When V₂AgO₆ in P-1, triclinic is calculated with HSE06 hybrid DFT, the largest spin moment on one atom is 0.551 μB.
When a (100) thin film of CaVO₃ (approximately 8 Å thick, with Se on the outermost O sites) is calculated with r2SCAN meta-GGA, the largest spin moment on one atom is 1.416 μB.
When the N_O defect (1-fold site) in BaH₅O₃Br in P4/nmm, tetragonal (substitution level 1/12) is calculated with r2SCAN+D3(BJ) (remark: doubtful: the result may have an error that comes from the set-up or the analysis), the largest spin moment on one atom is 0.297 μB.
When the (110) surface of GdPdBi in F-43m (4.7 Å film) is calculated with MS0, the largest spin moment on one atom is 6.909 μB.